| Formula | Symmetry | Case | Theory | Result |
|---|---|---|---|---|
| orthorhombic PtSr<sub>2</sub>O<sub>4</sub> | Imma, No. 74 | on the lattice of Ca2PtO4 | DFT (PBEsol) | calculated smallest direct gap 1.313 eV |
| cubic HgMg<sub>3</sub>Se<sub>4</sub> | P-43m, No. 215 | +0.8% biaxial strain in the (111) plane | DFT (r2SCAN) | lattice constant a 6.018 Å; ρ 4.492 g/cm3; average distance from each atom to its closest neighbor 2.588 Å; min. Se–1NN distance 2.573 Å; longest center-to-vertex distance in the Se coordination polyhedron 2.690 Å; out-of-plane strain ε<sub>⊥</sub> for the (111) orientation -0.655 % |